At the r2SCAN meta-GGA level, a neutral Sc-on-Si antisite in Sc4Ir7Si6 [Im-3m, no. 229] (34-atom cell) shows a DOS within ~0.4 eV of E_F of 0.406 states/eV per atom.

According to DFT (PBE), titanium dioxide (11-20) [P6_222, no. 180] (9.5 Å film) has an EA of 4.27 eV. When TiO2 (phase not stated) is measured, the electron affinity is 4.1 eV.

At the HSEsol level, SnSiO4 (1 0 0) [I-4, no. 82] (13.1 Å film) shows a computed energy band gap of 4.19 eV.

According to PBE+D3(BJ), Cu2As (0 0 1) [P4/nmm, no. 129] (5.9 Å film) (remark: doubtful: it includes the strain energy of another functional's geometry) has an E_surf of 1.32 J m⁻².

At the PBE+D3(BJ) level, HfZrSe2Te2 [Pm, no. 6] shows a volume of 26.5 A^3/atom.

According to DFT (PBE), Al3InN4 [Cmmm, no. 65] has a bulk elastic modulus of 222 GPa.

At the SCAN level, a thin film exposing the (10-10) face of Al6C3SeS2 (about 10 Å thick ({11-20} on the underlying hexagonal axes)) shows an EA of 3.07 eV.

According to DFT (PBE), Ba2Sr2MoRuO8 [Amm2, no. 38] has a Hill-averaged shear modulus G_H of 60.09 GPa, a Young's modulus (Voigt–Reuss–Hill average) of 154.5 GPa, a highest zone-center phonon frequency of the computed cell of 716.9 1/cm and a formation energy referenced to the I4mm phases of BaSrRuO4 and BaSrMoO4 of -69.99 meV per atom.

At the AM05 level, a neutral Zr-on-Si antisite (next to 2 Hf, 5 Si, 2 Ti and 1 Zr) in HfZrTi2Si8 [C222] (36-atom cell, from the pure elements) (remark: doubtful: it includes the strain energy of another functional's geometry) shows an energy of formation of 1.57 eV.

According to LAK, a neutral Hf monovacancy (site 2 of 2) in HfZrS2Te2 [Pm, no. 6] (24-atom cell) has a DOS within ~0.4 eV of E_F of 0.242 states/eV per atom.

At the DFT (PBE) level, Sr at the La position in LaPd2In [P6_3/mmc, no. 194] (1 in 8) shows a DOS within ~0.4 eV of E_F of 0.516 states/eV per atom.

At the DFT (PBE) level, a neutral K vacancy in perovskite KMgF3 [Pm-3m] (35-atom cell) shows a net magnetic moment of the simulation cell (spin only) of 1 Bohr magnetons and a max. atomic spin moment m_s of 0.057 Bohr magnetons.

At the r2SCAN meta-GGA level, Ge at the Ga position in gallium phosphide (12.5% Ge) shows an a-axis length of 5.466 angstrom, an average of the 4 shortest interatomic distances from the doping site of 2.402 angstrom and a relative change in volume per atom of 0.812 %.

According to DFT (PBEsol), a (0001) film of Ni (about 10 Å thick, with Co for the outermost Ni) has a DOS within ~0.2 eV of E_F of 1.390 states/eV per atom, a spin polarisation in the vicinity of the Fermi level of -77.04 % and a max. atomic spin moment m_s of 1.753 Bohr magnetons.

According to DFT (PBEsol), Nb at the Zr position in ZrWCO [R3m, no. 160] (1 in 7) has an energy of substitution of 0.97 eV.

According to HSE06+D3(BJ), Cs at the Rb position in B1 rubidium fluoride (1 in 16) has a computed max. energy gap near E_F of 7.271 eV and a computed energy of the lowest unoccupied state relative to the highest occupied state of 7.271 eV. Experiment gives undoped RbF (NaCl structure, Fm-3m) a band gap of 10.3 eV.

According to rev-vdW-DF2, SnGeS2 [Pmc2_1, no. 26] has a volume of 22.7 A^3/atom.

At the DFT (PBEsol) level, Sc9AlIn2N12 [C2/m, no. 12] shows a density ρ of 5.123 g/cm³, an average nearest-neighbour interatomic distance of 2.200 angstrom, an a-axis length of 5.503 angstrom, a lattice parameter b of 9.532 angstrom, a lattice constant c of 10.41 angstrom and a conventional unit cell angle β of 100.1 deg.

At the DFT-LDA level, BaCaHf2O6 [I-42m] (remark: doubtful: it includes the strain energy of another functional's geometry) shows a formation energy per atom of -3.82 eV per atom.

At the MACE-MPA-0+D3(BJ) (machine-learned potential) level, a neutral O vacancy (site 5 of 5) in SiO2 [C2] (24-atom cell, O-rich) shows an energy of formation of 5.71 eV.

At the DFT (PBE) level, Fe2P-type Pt2Ge shows a volume of 15.8 A^3/atom.

At the r2SCAN+D3(BJ) level, Al4AsP3 [P-43m, no. 215] shows a hole effective mass m_h* harmonically averaged over directions of 0.336 m0.

At the r2SCAN meta-GGA level, Sr substituting for K (14-fold site) in K3NaCr2O8 [P-3m1] (1 in 6) shows a net magnetic moment of the simulation cell (spin only) of 1 Bohr magnetons and a max. atomic spin moment m_s of 0.672 Bohr magnetons.

According to r2SCAN meta-GGA, a neutral Sb vacancy in GaSb [P3m1] (36-atom cell, Sb-rich) (remark: doubtful: it includes the strain energy of another functional's geometry) has an energy of formation of 3.04 eV.

At the DFT (PBE) level, ScAg2Al [Fm-3m, no. 225] shows a DOS within ~0.4 eV of E_F of 0.374 states/eV per atom.

According to DFT-LDA, a two-dimensional crystal of 3R-molybdenum disulfide [R3m, no. 160] (2 layers) has a computed energy band gap of 1.14 eV.

According to DFT-LDA, a (001) film of Pt2Ni3Cu (about 12 Å thick ({101} on the underlying tetragonal axes), with Co for the outermost Ni) has a computed energy band gap of 0.00 eV.

According to DFT (PBE), a thin film exposing the (0001) face of indium oxide (about 10 Å thick) has a VBM depth below vacuum of 6.56 eV.

At the r2SCAN meta-GGA level, I at the Cl position in K3BaSe2Cl [P4/mmm, no. 123] (1 in 4) shows an a-axis length of 6.582 angstrom, a lattice constant c of 6.490 angstrom, an average of the 6 shortest interatomic distances from the doping site of 3.427 angstrom and a relative change in volume per atom of 2.265 %.

At the r2SCAN meta-GGA level, Ga at the Ge position (site 1 of 5) in Ge5SiN8 [Pm, no. 6] (1 in 10) shows an a-axis length of 7.986 angstrom, a lattice parameter b of 3.049 angstrom, a lattice constant c of 8.028 angstrom, an average of the 4 shortest interatomic distances from the doping site of 1.881 angstrom and a relative change in volume per atom of 1.020 %.

At the revPBE level, a neutral Al monovacancy (site 2 of 2) in ScGaAl2O6 [Cm, no. 8] (30-atom cell) shows a net magnetic moment of the simulation cell (spin only) of 3 Bohr magnetons and a max. atomic spin moment m_s of 0.442 Bohr magnetons.

At the DFT (PBEsol) level, a sheet of InS shows a computed energy band gap of 1.64 eV.